DFT results

Q: What does r²SCAN give for PdRh2Se4 in No. 12?
A: The ρλ product along the least favorable axis is 27.7 ×10⁻¹⁶ Ω m².